Computed values

We ran TASK on interstitial oxygen near the interface of SiO₂ with Si₀.₇₅Ge₀.₂₅(110) pseudomorphically strained to Si (0.3 Å into the Si0.75Ge0.25 from interface 1, bonded to 2 Si at charge 0) (remark: one site in one model; shallow levels aren't counted) and found that its thermodynamically stable charge state for all Fermi levels in the Si₀.₇₅Ge₀.₂₅ gap is 0.00 e.
We ran HISS on a Si dangling bond (backed by two Si and one Ge) with added H near the interface of HfO2/SiO2 on Si0.75Ge0.25(001) strained to Si (0.5 Å into the Si0.75Ge0.25 from interface 1, the upper (001) face of Si0.75Ge0.25 against SiO2) (remark: one site in one model; shallow levels aren't counted; a lower structure may be missing) and found that its thermodynamically stable charge state for all Fermi levels in the Si₀.₇₅Ge₀.₂₅ gap is 0.00 e.